Simulation summary

Q: What does r²SCAN with HSE06 band edges give for Mo_V in SrSnV2O8 [C2/c] (in the growth that favours it most)?
A: The formation energy in the +1 charge state with the Fermi level at the valence band maximum is -2.19 eV, the formation energy in the 0 charge state with the Fermi level at the valence band maximum is 1.90 eV and the formation energy in the -1 charge state with the Fermi level at the valence band maximum is 6.36 eV.

Q: What does r²SCAN with HSE06 band edges give for F on O's site in Y2O2Te [I4/mmm] (in the growth that favours it most) (remark: further charges may be stable)?
A: The formation energy in the 0 charge state with the Fermi level at the valence band maximum is 0.02 eV.

Task: estimate the r²SCAN with HSE06 band edges result for Sn on Nb's site in SnNb2O6 [C2/c] (in the growth that favours it most) (remark: further charges may be stable).
Answer: formation energy in the 0 charge state with the Fermi level at the valence band maximum 1.53 eV and formation energy in the -1 charge state with the Fermi level at the valence band maximum 1.94 eV

Task: estimate the r²SCAN with HSE06 band edges result for Ga_i in MgGa4O7 [C2/c] (in the growth that favours it most) (remark: further charges may be stable).
Answer: formation energy in the +3 charge state with the Fermi level at the valence band maximum -7.88 eV and formation energy in the +1 charge state with the Fermi level at the valence band maximum -1.34 eV

Task: estimate the r²SCAN with HSE06 band edges result for Al_Nb in Sr2AlNbO6 [Fm-3m] (in the growth that favours it most).
Answer: formation energy in the -1 charge state with the Fermi level at the valence band maximum 3.10 eV and formation energy in the -2 charge state with the Fermi level at the valence band maximum 4.31 eV

Task: estimate the r²SCAN with HSE06 band edges result for Cl on O's site in Sc2WO6 [P42/mnm] (site 4f at 0.29 0.29 0, in the growth that favours it most) (remark: further charges may be stable).
Answer: formation energy in the +1 charge state with the Fermi level at the valence band maximum -0.96 eV

Q: What does r²SCAN with HSE06 band edges give for Nb on Zr's site in SrZrO3 [Pnma] (in the growth that favours it most) (remark: further charges may be stable)?
A: The formation energy in the +1 charge state with the Fermi level at the valence band maximum is -4.04 eV, the formation energy in the 0 charge state with the Fermi level at the valence band maximum is 0.47 eV, the formation energy in the -1 charge state with the Fermi level at the valence band maximum is 5.26 eV and the formation energy in the -2 charge state with the Fermi level at the valence band maximum is 10.37 eV.

Q: What does r²SCAN with HSE06 band edges give for Sb_i in ordered GaSb0.5P0.5 [I-42d] (in the growth that favours it most) (remark: further charges may be stable)?
A: The formation energy in the +1 charge state with the Fermi level at the valence band maximum is 3.01 eV, the formation energy in the 0 charge state with the Fermi level at the valence band maximum is 3.73 eV and the formation energy in the -1 charge state with the Fermi level at the valence band maximum is 4.33 eV.

Q: What does r²SCAN with HSE06 band edges give for Nb_Ti in tetragonal Zn2TiO4 (in the growth that favours it most) (remark: further charges may be stable)?
A: The formation energy in the +1 charge state with the Fermi level at the valence band maximum is -2.87 eV and the formation energy in the 0 charge state with the Fermi level at the valence band maximum is 0.76 eV.

Task: estimate the r²SCAN with HSE06 band edges result for Nb_Si in Si5O(PO4)6 [R-3] (site 6c at 0 0 0.18, in the growth that favours it most).
Answer: formation energy in the +1 charge state with the Fermi level at the valence band maximum -2.56 eV, formation energy in the 0 charge state with the Fermi level at the valence band maximum 1.65 eV, formation energy in the -1 charge state with the Fermi level at the valence band maximum 7.42 eV and formation energy in the -2 charge state with the Fermi level at the valence band maximum 13.36 eV

Task: estimate the r²SCAN with HSE06 band edges result for O_i in BaAl4O7 [Pnma] (in the growth that favours it most) (remark: further charges may be stable).
Answer: formation energy in the +1 charge state with the Fermi level at the valence band maximum 1.10 eV

Task: estimate the r²SCAN with HSE06 band edges result for As_O in C-type Sc2O3 (in the growth that favours it most) (remark: further charges may be stable).
Answer: formation energy in the +2 charge state with the Fermi level at the valence band maximum -0.76 eV and formation energy in the +1 charge state with the Fermi level at the valence band maximum 1.10 eV

Q: What does r²SCAN with HSE06 band edges give for Nb_Mo in Sc2Mo3O12 [Pbcn] (site 8d at 0.14 0.4 0.38, in the growth that favours it most)?
A: The formation energy in the +2 charge state with the Fermi level at the valence band maximum is -0.03 eV, the formation energy in the 0 charge state with the Fermi level at the valence band maximum is 3.00 eV and the formation energy in the -1 charge state with the Fermi level at the valence band maximum is 4.21 eV.

Q: What does r²SCAN with HSE06 band edges give for N_O in ilmenite-type ZnTiO3 (in the growth that favours it most) (remark: further charges may be stable)?
A: The formation energy in the +2 charge state with the Fermi level at the valence band maximum is -0.54 eV.

Task: estimate the r²SCAN with HSE06 band edges result for C_N in β-TaON [P21/c] (in the growth that favours it most).
Answer: formation energy in the +2 charge state with the Fermi level at the valence band maximum -0.50 eV

Task: estimate the r²SCAN with HSE06 band edges result for S_O in BaNb2O4 [Pbcm] (site 4d at 0.48 0.65 0.25, in the growth that favours it most).
Answer: formation energy in the 0 charge state with the Fermi level at the valence band maximum 0.58 eV

Task: estimate the r²SCAN with HSE06 band edges result for Mg_Cu in CuNb13O33 [C2/m] (in the growth that favours it most) (remark: further charges may be stable; By its imaginary polar vibration the perfect crystal would distort at 0 K, and these numbers are for the undistorted form).
Answer: formation energy in the +1 charge state with the Fermi level at the valence band maximum 0.26 eV and formation energy in the 0 charge state with the Fermi level at the valence band maximum 2.23 eV

Task: estimate the r²SCAN with HSE06 band edges result for La_Ba in Ba2Mg(BO3)2 [R-3m] (in the growth that favours it most).
Answer: formation energy in the +1 charge state with the Fermi level at the valence band maximum -3.21 eV, formation energy in the 0 charge state with the Fermi level at the valence band maximum 2.07 eV and formation energy in the -1 charge state with the Fermi level at the valence band maximum 7.84 eV

Q: What does r²SCAN with HSE06 band edges give for Al_Ti in Ba2Ti4O9F2 [C2/m] (site 4i at 0.17 0 0.23, in the growth that favours it most) (remark: further charges may be stable)?
A: The formation energy in the 0 charge state with the Fermi level at the valence band maximum is 1.93 eV.

Task: estimate the r²SCAN with HSE06 band edges result for Mn on Ga's site in chalcopyrite InGaP2 [I-42d] (in the growth that favours it most) (remark: further charges may be stable).
Answer: formation energy in the 0 charge state with the Fermi level at the valence band maximum 0.94 eV

Task: estimate the r²SCAN with HSE06 band edges result for Al_Sn in Ca2PtSnO6 [P21/c] (in the growth that favours it most) (remark: further charges may be stable).
Answer: formation energy in the 0 charge state with the Fermi level at the valence band maximum 1.51 eV

Q: What does r²SCAN with HSE06 band edges give for Va_O in CuNbO3 [P21/c] (site 4e at 0.25 0.62 0.01, in the growth that favours it most) (remark: further charges may be stable)?
A: The formation energy in the +2 charge state with the Fermi level at the valence band maximum is 0.29 eV.

Task: estimate the r²SCAN with HSE06 band edges result for Cu_i in Sr4Cu2O7 [P21/c] (in equilibrium with the phases into which the crystal would decompose) (remark: further charges may be stable).
Answer: formation energy in the +3 charge state with the Fermi level at the valence band maximum 0.33 eV and formation energy in the +2 charge state with the Fermi level at the valence band maximum 0.82 eV

Task: estimate the r²SCAN+rVV10 with HSE06 band edges result for Te on Mo's site in 2H-MoTe2 [P63/mmc] (in the growth that favours it most).
Answer: formation energy in the +1 charge state with the Fermi level at the valence band maximum 2.65 eV, formation energy in the 0 charge state with the Fermi level at the valence band maximum 2.95 eV, formation energy in the -1 charge state with the Fermi level at the valence band maximum 3.59 eV and formation energy in the -2 charge state with the Fermi level at the valence band maximum 4.77 eV